Simulation summary

NbTaLi2O6 (space group R3) by GGA-PBEsol (remark: without LO-TO splitting) => maximum zone-center phonon frequency (no LO-TO splitting) 891 cm⁻¹